Calculated properties

Within GGA-PBEsol, boron on the carbon site in Tl3CO3F [No. 176] (1/4 substitution) (remark: doubtful: the moment doesn't fit the electron count, so bands are partly filled on this k-mesh) is found to have a cell spin magnetic moment of 0.875 Bohr magnetons and a maximum spin magnetic moment on a single atom of 0.152 Bohr magnetons. Neutral interstitial copper in lanthanum niobate [No. 13] (simulation box of 24 atoms) was studied in r²SCAN (remark: doubtful: the run may have ended in a false, metastable or unconverged electronic or spin state), where its cell spin magnetic moment equals 0.052 Bohr magnetons and its maximum spin magnetic moment on a single atom equals 0.019 Bohr magnetons. Within GGA-PBEsol, Mn substituting for Si (site 2 of 3) in orthorhombic BaSi2 [Pnma] (1 in 16) (remark: doubtful: the moment doesn't fit the electron count, so bands are partly filled on this k-mesh) is found to have a cell spin magnetic moment of 4.443 Bohr magnetons and a maximum spin magnetic moment on a single atom of 3.402 Bohr magnetons. Within r²SCAN, arsenic on the sulfur site (site 1 of 3) in lanthanum chromium aluminum sulfide (La3CrAlS7) [No. 173] (1/14 substitution) is found to have a cell spin magnetic moment of 7 Bohr magnetons and a maximum spin magnetic moment on a single atom of 3.265 Bohr magnetons. Potassium on the strontium site in tetragonal strontium hafnate (1/6 substitution) was studied in BEEF-vdW, where its cell spin magnetic moment equals 0.986 Bohr magnetons and its maximum spin magnetic moment on a single atom equals 0.066 Bohr magnetons. Neutral interstitial hydrogen in tavorite-type LiCoSO4F (simulation box of 32 atoms) was studied in r²SCAN, where its cell spin magnetic moment equals 11 Bohr magnetons and its maximum spin magnetic moment on a single atom equals 2.532 Bohr magnetons. Hafnium on the calcium site (6-fold site) in calcium iridium oxide (Ca4IrO6) [No. 167] (1/16 substitution) was studied in r²SCAN, where its cell spin magnetic moment equals 1.999 Bohr magnetons and its maximum spin magnetic moment on a single atom equals 0.529 Bohr magnetons. Nickel on the zirconium site in t-zirconia (1/8 substitution) was studied in r²SCAN, where its cell spin magnetic moment equals 4 Bohr magnetons and its maximum spin magnetic moment on a single atom equals 2.038 Bohr magnetons. Copper on the calcium site in calcium stannate [No. 148] (1/8 substitution) was studied in mTASK, where its cell spin magnetic moment equals 1 Bohr magnetons and its maximum spin magnetic moment on a single atom equals 0.660 Bohr magnetons. Within HSE, germanium on the indium site (site 1 of 2) in scandium indium oxide (ScInO3) [No. 146] (1/8 substitution) (remark: doubtful) is found to have a cell spin magnetic moment of 0.000 Bohr magnetons and a maximum spin magnetic moment on a single atom of 0.000 Bohr magnetons. Titanium on the tungsten site in wolframite nickel tungstate (1/4 substitution) was studied in BEEF-vdW (remark: not the ground state), where its cell spin magnetic moment equals 6.022 Bohr magnetons and its maximum spin magnetic moment on a single atom equals 1.386 Bohr magnetons. Within r2SCAN+D3(BJ), a neutral sulfur monovacancy (site 2 of 5) in hafnium titanium sulfide (Hf4TiS10) [No. 164] (simulation box of 45 atoms) is found to have a cell spin magnetic moment of 1.973 Bohr magnetons and a maximum spin magnetic moment on a single atom of 0.535 Bohr magnetons. Within TASK, V substituting for Cr in Cr2Ag2SbS6 [C2/m] (1 in 6) (remark: doubtful: the moment doesn't fit the electron count, so bands are partly filled on this k-mesh) is found to have a cell spin magnetic moment of 15.34 Bohr magnetons and a maximum spin magnetic moment on a single atom of 3.255 Bohr magnetons. Within SOGGA11, bismuth on the copper site in CuBS2 [No. 122] (1/8 substitution) (remark: doubtful) is found to have a cell spin magnetic moment of 0.002 Bohr magnetons. A neutral phosphorus-on-indium antisite (site 2 of 3) in indium gallium phosphide (In3GaP4) [No. 24] (simulation box of 32 atoms) was studied in PBEsol+D3(BJ) (remark: doubtful), where its cell spin magnetic moment equals 0.002 Bohr magnetons. Within GGA-PBEsol, germanium on the boron site (site 1 of 4) in InAlB4N6 [No. 156] (25% Ge substitution) (remark: doubtful: the cell isn't fully relaxed) is found to have a cell spin magnetic moment of 0.520 Bohr magnetons and a maximum spin magnetic moment on a single atom of 0.144 Bohr magnetons.